DFT results

Calculations on C on Ga's site with added H near the interface of Si3N4 on the polar faces of GaN (0.5 Å into the GaN from interface 1, the Ga face, (0001), of GaN against Si3N4) with TASK (remark: one site in one model; includes a wider rearrangement of the stack; the same calculation in HSE06 missed its lab check) yield a transition level above valence band of GaN (+2/0) of 1.69 eV and a transition level above valence band of GaN (0/-1) of 2.84 eV.
With DFT-HSE06, we obtain for a missing oxygen atom with 2 added hydrogen atoms near the GaN(0001)/Al2O3 interface (0.8 Å into the amorphous Al2O3 from interface 1, the Ga face, (0001), of GaN against Al2O3) (remark: one site in one model; this method missed its lab check) a transition level above valence band of GaN (+2/0) of 2.28 eV.